DFT results

1. hexagonal silicon carbide (SiC) [P63mc], C-site N at the C-core Frank partial dislocation of vacancy character, 4H polytype, Burgers vector 1/4[0001], line along ⟨11-20⟩, fault plane (0001), lowest core structure found, one defect per 12.3 Å of line: HSE06 on r2SCAN geometries (remark: the same calculation in r2SCAN missed its lab check in Si) defect–dislocation binding energy at EF = EV + 0.74 eV, positive for attraction 0.83 eV, defect–dislocation binding energy at EF = EV + 2.27 eV, positive for attraction 0.86 eV
2. GaAs [F-43m], As on Ga's site at the As core of the perfect 60° dislocation, Burgers vector 1/2⟨110⟩, line along ⟨110⟩, glide plane (111), core structure: glide set, with a 5/7 ring and a single period, one defect per 16.0 Å of line: HSE06 on r2SCAN geometries (remark: the same calculation in r2SCAN missed its lab check in Si) defect–dislocation binding energy at EF = EV + 0.17 eV, positive for attraction 0.92 eV, defect–dislocation binding energy at EF = EV + 1.08 eV, positive for attraction 1.08 eV